First-principles data

[r2SCAN on HSE06 geometries] alpha-quartz SiO2 [P3221], P on Si's site next to S on O's site, charge 0, spin 1/2, about C1 symmetry, nucleus: O with 1 P at 1.63 Å and 1 Si at 1.64 Å, 1.63 Å from the atom with the most spin (remark: this charge is never the stable one): C_Q(¹⁷O) = -5.77 MHz, Voronoi spin population of the atom = 0.150 electrons
[DD-PBE0 on HSE06 geometries] monoclinic HfO₂, Y–W complex (Y_Hf–W_Hf), charge 0, spin 1/2, about C1 symmetry, nucleus: O with 1 W at 1.93 Å and 2 Hf at 2.16 to 2.17 Å, 1.93 Å from the atom with the most spin (remark: the sign means little, as η is near 1): C_Q(¹⁷O) = -2.56 MHz
[r2SCAN on HSE06 geometries] bixbyite In₂O₃ [No. 206], Zn–Ga complex (Zn_In–Ga_In), charge 0, spin 1/2, on the In site with 6 O at a mean 2.18 Å and the In site with 6 O at a mean 2.19 Å, about C1 symmetry, nucleus: O with 1 Ga at 2.12 Å and 2 In at 2.21 to 2.31 Å, with the most spin (remark: a lower, rearranged state exists): C_Q(¹⁷O) = -11.1 MHz, Voronoi spin population of the atom = 0.738 electrons
[DD-PBE0 on HSE06 geometries] monoclinic ZrO₂, vacancy–Mg complex (V_O–Mg_Zr), charge -1, spin 1/2, on the O site with 3 Zr at a mean 2.09 Å, about C1 symmetry, nucleus: O with 4 Zr at 2.12 to 2.27 Å, 4.95 Å from the atom with the most spin (remark: the sign means little, as η is near 1): C_Q(¹⁷O) = -0.72 MHz
[r2SCAN on HSE06 geometries] alpha-quartz GeO₂ [No. 152], Y–F complex (Y_Ge–F_O), charge -1, spin 1/2, about C1 symmetry, nucleus: O with 2 Ge at 1.74 to 1.79 Å, 1.79 Å from the atom with the most spin (remark: this charge is never the stable one): C_Q(¹⁷O) = -6.54 MHz, Voronoi spin population of the atom = 0.149 electrons
[r2SCAN on HSE06 geometries] HfSiO₄ [No. 141], substitutional Sc on the Hf site, charge 0, spin 1/2, about C1 symmetry, nucleus: O with 1 Si at 1.65 Å and 2 Hf at 2.18 to 2.27 Å, 2.45 Å from the atom with the most spin (remark: a lower, rearranged state exists): C_Q(¹⁷O) = 2.80 MHz, Voronoi spin population of the atom = 0.206 electrons
[r2SCAN on HSE06 geometries] α-Al2O3 [R-3c], C on Al's site next to Mg on Al's site, charge +3, spin 3/2, about C1 symmetry, nucleus: O with 3 Al at 1.88 to 2.02 Å, with the most spin (remark: the ground state is unsure): C_Q(¹⁷O) = -10.4 MHz, Voronoi spin population of the atom = 0.706 electrons
[r2SCAN on HSE06 geometries] HfZrO4 [Pc], Mg on Hf's site next to W on Hf's site, polar orthorhombic phase, Hf and Zr in alternate (001) planes, charge +1, spin 1/2, about C1 symmetry, nucleus: O with 2 Zr at 2.04 to 2.12 Å and 1 Hf at 2.16 Å, 2.8 Å from the atom with the most spin: C_Q(¹⁷O) = 2.01 MHz, Voronoi spin population of the atom = 0.028 electrons
[r2SCAN on HSE06 geometries] C-type Y₂O₃, vacancy–N complex (V_O–N_O), charge +2, spin 1/2, about C1 symmetry, nucleus: O with 4 Y at 2.16 to 2.35 Å, 3.13 Å from the atom with the most spin: C_Q(¹⁷O) = -1.08 MHz, Voronoi spin population of the atom = 0.012 electrons
[r2SCAN on HSE06 geometries] rock-salt MgO, substitutional Os on the Mg site, charge +2, spin 1, about D4h symmetry, nucleus: O with 1 Os at 1.98 Å and 5 Mg at 2.17 to 2.30 Å, 1.98 Å from the atom with the most spin, mean of 2 alike: C_Q(¹⁷O) = -3.36 MHz, Voronoi spin population of the atom = 0.157 electrons
[r2SCAN on HSE06 geometries] rutile TiO₂, substitutional Os on the Ti site, charge +1, spin 3/2, about D2h symmetry, nucleus: O with 3 Ti at 1.89 to 2.01 Å, 4.61 Å from the atom with the most spin, mean of 4 alike (remark: the sign means little, as η is near 1): C_Q(¹⁷O) = 1.36 MHz
[HSE06] zircon-type ZrSiO₄, La–F complex (La_Zr–F_O), charge -1, spin 1/2, about Cs symmetry, nucleus: O with 1 Si at 1.60 Å and 2 Zr at 2.14 to 2.21 Å, 2.14 Å from the atom with the most spin (remark: this charge is never the stable one; the sign means little, as η is near 1): C_Q(¹⁷O) = -2.76 MHz, η = 0.97
[r2SCAN on HSE06 geometries] hexagonal La2O3 [P-3m1], Zr on La's site next to interstitial O, charge +2, spin 1/2, about C1 symmetry, nucleus: O with 1 O at 1.33 Å and 4 La at 2.60 to 2.82 Å, 1.33 Å from the atom with the most spin: C_Q(¹⁷O) = -15.6 MHz, Voronoi spin population of the atom = 0.306 electrons
[r2SCAN on HSE06 geometries] monoclinic Ga₂O₃, Mg–Fe complex (Mg_Ga–Fe_Ga), charge -1, spin 5/2, on the Ga site with 6 O at a mean 2.00 Å and the Ga site with 6 O at a mean 2.00 Å, about C1 symmetry, nucleus: O with 2 Ga at 1.83 to 1.93 Å and 1 Fe at 1.99 Å, 1.99 Å from the atom with the most spin: C_Q(¹⁷O) = 4.15 MHz, Voronoi spin population of the atom = 0.133 electrons
[r2SCAN on HSE06 geometries] Si₂N₂O [No. 36], P–Al complex (P_Si–Al_Si), charge -1, spin 1/2, about C1 symmetry, nucleus: O with 2 Si at 1.61 to 1.62 Å, 3.88 Å from the atom with the most spin (remark: this charge is never the stable one): C_Q(¹⁷O) = -4.99 MHz, Voronoi spin population of the atom = 0.008 electrons